DFT results

RbLiSnO₂ (space group C2/m, monoclinic); r2SCAN+rVV10 shifted to the HSE06 gap; static refractive index n(0): 1.96; high-frequency dielectric constant ε∞: 3.84; RI at 589 nm: 2.06; Δn (long-wavelength limit): 0.193; Δn(589 nm): 0.271; reciprocal dispersive power: 11